First-principles data

ωB97M-V//r2SCAN+rVV10 run on amorphous SiO2 with 4.1 OH/nm², reaction O-H* + Hf(OiPr)4 → O-Hf(OiPr)3* + iPrOH (Hf(OiPr)4 = tetraisopropoxohafnium) at a full inhibitor layer of acetic acid (bound by AcOH + OH* → C2H3O2* + H2O; 3.4 per nm²), 1.45 nm² supercell (remark: not checked against measurements; one patch of a glass that a learned potential made; the slab has a lower form) finished: energy of the adsorbed products relative to the separated reactants = -1.37 eV
HSE06 ΔSCF on r2SCAN geometries run on beta-Ga2O3, nearest-neighbor V_O–V_O pair, charge 0, on the O site with 3 Ga at 1.84 to 1.94 Å, atom: Ga with 5 O at 1.89 to 2.03 Å, 2.1 Å from the defect (remark: such values missed their lab check, which had only other elements) finished: Ga 2p XPS chemical shift vs. the equivalent site in the defect-free crystal = 0.17 eV, Ga 2p core-level shift with respect to the site-averaged pristine bulk value = 0.13 eV
LC-ωPBE-D3(BJ)/SMD//B3LYP-D4 run on Si-C bond breaking in the Si(OH)3-CH2SiH3 model cluster for SiC or SiCO (etchant: HF, solvent: water), no further explicit waters, etchant at 1 mol/L, associative path (remark: this method missed its lab check) finished: ΔG_RC relative to isolated reactants (T = 25 °C) = 4.3 kJ/mol, Gibbs energy of activation for TS1 measured from the separated reactants (Si-F formation and H transfer, 25 °C) = 99.3 kJ/mol, free energy ΔG of the reaction intermediate referenced to infinitely separated reactants (adduct, 25 °C) = 54.5 kJ/mol, G(TS2) − ΣG(isolated reactants) for Si–C bond breaking with H transfer at 25 °C = 157.7 kJ/mol, free energy of the product complex with respect to the isolated reactants at 25 °C = -95.3 kJ/mol
scalar-relativistic r2SCAN run on O + Cl system (two neutral atoms in free space), projectile: O, target: Cl at rest, energy: lab frame, scattering: classical, potential: repulsive part, state: lowest found (remark: not checked against measurements) finished: nuclear stopping cross section at 145 eV = 125 eV Å², nuclear stopping cross section at 435 eV = 223 eV Å², nuclear stopping cross section at 1451 eV = 314 eV Å², nuclear stopping cross section at 4354 eV = 374 eV Å²
r2SCAN + T-matrix and Boltzmann transport run on wurtzite GaN (P63mc), interstitial Mg, charge +2, no free-carrier scattering, 1e20 defects/cm³, averaged over directions (remark: this method missed its lab check on dopants that give free carriers; the defect's scattering is probably a little low) finished: k_L (T = 200 K) = 194 W/m-K, k_L (T = 400 K) = 91.2 W/m-K, k_L (T = 600 K) = 63.1 W/m-K
r2SCAN meta-GGA run on InGaZnO4 in the amorphous state, Zn atom (neighbours O at 1.96, 2.01 and 2.10 Å; nearest metal Ga at 2.71 Å; 1.61 Å from the defect) at an O vacancy (charge +1; the missing O was bonded to 1 In, 1 Ga and 2 Zn; nearest metals Zn at 1.6 Å, Ga at 1.9 Å, Zn at 2.3 Å, In at 3.0 Å and Ga at 3.2 Å) (remark: a learned potential made the glass; the structure isn't a minimum in HSE06; this form is never the stable one in HSE06) finished: site-projected s spin magnetisation (PAW sphere) = 0.058 electrons, p-orbital spin population in the atom's PAW sphere = 0.044 electrons, net spin of d character in the atom's projector augmented-wave sphere = 0.008 electrons
PBE0-D3(BJ)//ωB97X-D3(BJ) run on gaseous ZrMe⁻, triplet, anion of: methylzirconium (remark: the singlet is spin-contaminated, so the true gap is probably about twice this) finished: relative electronic energy of the singlet (triplet = 0) = 0.26 eV
r2SCAN + T-matrix and Boltzmann transport run on alpha-Al2O3, La_Al, charge state 0, optimized geometry with off-center La, 1E20 defects/cc (remark: this method missed its lab check) finished: avg. phonon-defect scattering rate (ΔIFC only, f = 2 THz) = 0.57 ns⁻¹, avg. phonon-defect scattering rate (ΔIFC only, f = 3 THz) = 3.0 ns⁻¹, avg. phonon-defect scattering rate (ΔIFC only, f = 4 THz) = 11 ns⁻¹, avg. phonon-defect scattering rate (ΔIFC only, f = 6 THz) = 110 ns⁻¹, avg. phonon-defect scattering rate (ΔIFC only, f = 8 THz) = 170 ns⁻¹, avg. phonon-defect scattering rate (ΔIFC only, f = 12 THz) = 220 ns⁻¹